DFT results

[DFT (PBEsol)] Sr2(CO3)(SeO3) in P21/m: formation energy per atom = -2.1 eV per atom
[DFT (r2SCAN)] PdIrLi2 in No. 187: formation energy per atom = -0.3 eV per atom
[rev-vdW-DF2] PdLi2Br6 in No. 162: formation energy per atom = -0.9 eV per atom
[DFT (r2SCAN)] BePt3 in No. 123: formation energy per atom = -0.4 eV per atom
[DFT (r2SCAN)] Ta3B2 in No. 127: formation energy per atom = -0.7 eV per atom
[r2SCAN+rVV10] K2Ge2Si2O7 in P-3m1: formation energy per atom = -2.4 eV per atom
[r2SCAN+D4] RhTe6Br3 in No. 167: formation energy per atom = -0.3 eV per atom
[r2SCAN+rVV10] Mg5TaO3N3 in C2/m: formation energy per atom = -2.2 eV per atom